Calculated properties

- NaAuP<sub>2</sub> (Cm): MACE-MPA-0 (machine-learned potential) VRH shear modulus G 15.46 GPa, VRH-averaged elastic modulus E 40.83 GPa, Poisson's ratio (Voigt–Reuss–Hill average) 0.321, longitudinal sound speed in the polycrystalline material 3.435 km s⁻¹, S-wave velocity of the polycrystalline material 1.765 km s⁻¹, Debye temperature from elastic constants 205.2 K
- wurtzite magnesium telluride: DFT (PBEsol) VRH shear modulus G 11.14 GPa, VRH-averaged elastic modulus E 30.32 GPa, relative energy vs. the sphalerite-type polymorph -1.57 meV/atom, Poisson's ratio (Voigt–Reuss–Hill average) 0.361, longitudinal sound speed in the polycrystalline material 3.685 km s⁻¹
- CdPb<sub>2</sub>Se<sub>3</sub> (P-3m1): SevenNet-l3i5 (machine-learned potential) VRH shear modulus G 19.62 GPa, VRH-averaged elastic modulus E 52.40 GPa, elastic constant C<sub>11</sub> 75.32 GPa, elastic constant C<sub>12</sub> 41.21 GPa, elastic constant C<sub>13</sub> 42.40 GPa, elastic constant C<sub>33</sub> 75.90 GPa
- triclinic AlInGa2S4Se2 (No. 1): SevenNet-0+D3(BJ) (machine-learned potential) VRH shear modulus G 16.90 GPa, VRH-averaged elastic modulus E 43.48 GPa, maximum zone-centre phonon frequency ω<sub>max</sub> of the modelled cell 386.7 cm⁻¹, mixing energy relative to InGaS<sub>2</sub>Se and AlGaS<sub>2</sub>Se in the Cm structure 2.047 meV/atom, Poisson's ratio (Voigt–Reuss–Hill average) 0.286, longitudinal sound speed in the polycrystalline material 3.708 km s⁻¹
- RbAgAlF<sub>6</sub> (C2): DFT (PBEsol) VRH shear modulus G 10.84 GPa, VRH-averaged elastic modulus E 29.18 GPa, Poisson's ratio (Voigt–Reuss–Hill average) 0.345, longitudinal sound speed in the polycrystalline material 3.561 km s⁻¹, S-wave velocity of the polycrystalline material 1.730 km s⁻¹, Debye temperature from elastic constants 224.9 K
- WNbMo<sub>6</sub> (Amm2): PET-OMAD-S (machine-learned potential) VRH shear modulus G 91.32 GPa, VRH-averaged elastic modulus E 244.4 GPa, Poisson's ratio (Voigt–Reuss–Hill average) 0.338, longitudinal sound speed in the polycrystalline material 5.739 km s⁻¹, S-wave velocity of the polycrystalline material 2.838 km s⁻¹, Debye temperature from elastic constants 379.6 K
- Hg2ZnSe2Te (I-4m2): DFT (PBEsol) VRH shear modulus G 15.88 GPa, VRH-averaged elastic modulus E 43.18 GPa, elastic constant C<sub>11</sub> 78.74 GPa, elastic constant C<sub>12</sub> 31.46 GPa, elastic constant C<sub>13</sub> 44.68 GPa, elastic constant C<sub>33</sub> 63.52 GPa
- NaTlInNbTe<sub>4</sub> (I222): PET-OMat-S (machine-learned potential) VRH shear modulus G 4.34 GPa, VRH-averaged elastic modulus E 11.95 GPa, Poisson's ratio (Voigt–Reuss–Hill average) 0.377, longitudinal sound speed in the polycrystalline material 1.988 km s⁻¹, S-wave velocity of the polycrystalline material 0.882 km s⁻¹, Debye temperature from elastic constants 90.43 K
- NaInTe<sub>2</sub> (I-42d): PET-OMat-S (machine-learned potential) VRH shear modulus G 6.55 GPa, VRH-averaged elastic modulus E 17.78 GPa, elastic constant C<sub>11</sub> 30.69 GPa, elastic constant C<sub>12</sub> 17.18 GPa, elastic constant C<sub>13</sub> 17.87 GPa, elastic constant C<sub>33</sub> 21.62 GPa
- Cd<sub>3</sub>Hg<sub>2</sub>S<sub>4</sub>Se (R3m): DFT (PBEsol) VRH shear modulus G 16.31 GPa, VRH-averaged elastic modulus E 44.80 GPa, elastic constant C<sub>11</sub> 86.54 GPa, elastic constant C<sub>12</sub> 47.86 GPa, elastic constant C<sub>13</sub> 42.15 GPa, elastic constant C<sub>33</sub> 91.73 GPa
- Ag<sub>2</sub>InGaSe<sub>4</sub> (I-42m): SevenNet-l3i5 (machine-learned potential) VRH shear modulus G 13.74 GPa, VRH-averaged elastic modulus E 37.53 GPa, elastic constant C<sub>11</sub> 56.44 GPa, elastic constant C<sub>12</sub> 42.36 GPa, elastic constant C<sub>13</sub> 39.68 GPa, elastic constant C<sub>33</sub> 60.98 GPa
- CsRbH<sub>2</sub> (R3m): MACE-MPA-0 (machine-learned potential) VRH shear modulus G 8.35 GPa, VRH-averaged elastic modulus E 21.11 GPa, elastic constant C<sub>11</sub> 24.82 GPa, elastic constant C<sub>12</sub> 11.29 GPa, elastic constant C<sub>13</sub> 7.33 GPa, elastic constant C<sub>33</sub> 32.49 GPa
- Pd<sub>4</sub>Si<sub>3</sub>Ge (Pm): SevenNet-0 (machine-learned potential) (remark: doubtful: it relaxed to a cell whose proportions differ from the given one's by over 8%) VRH shear modulus G 26.89 GPa, VRH-averaged elastic modulus E 75.49 GPa, Poisson's ratio (Voigt–Reuss–Hill average) 0.404, longitudinal sound speed in the polycrystalline material 4.587 km s⁻¹, S-wave velocity of the polycrystalline material 1.844 km s⁻¹, Debye temperature from elastic constants 250.5 K
- Al<sub>5</sub>As<sub>2</sub>Sb<sub>3</sub> (R3m): PET-OMAD-S (machine-learned potential) VRH shear modulus G 29.87 GPa, VRH-averaged elastic modulus E 76.00 GPa, elastic constant C<sub>11</sub> 100.3 GPa, elastic constant C<sub>12</sub> 35.14 GPa, elastic constant C<sub>13</sub> 29.98 GPa, elastic constant C<sub>33</sub> 109.4 GPa
- SrMgPt<sub>2</sub>Al (I-4m2): SevenNet-0 (machine-learned potential) VRH shear modulus G 21.13 GPa, VRH-averaged elastic modulus E 58.61 GPa, elastic constant C<sub>11</sub> 96.13 GPa, elastic constant C<sub>12</sub> 66.79 GPa, elastic constant C<sub>13</sub> 84.65 GPa, elastic constant C<sub>33</sub> 156.1 GPa
- SrCu<sub>3</sub>Zn<sub>2</sub> (P6/mmm): SevenNet-0 (machine-learned potential) VRH shear modulus G 18.14 GPa, VRH-averaged elastic modulus E 49.87 GPa, elastic constant C<sub>11</sub> 80.79 GPa, elastic constant C<sub>12</sub> 53.58 GPa, elastic constant C<sub>13</sub> 54.43 GPa, elastic constant C<sub>33</sub> 123.4 GPa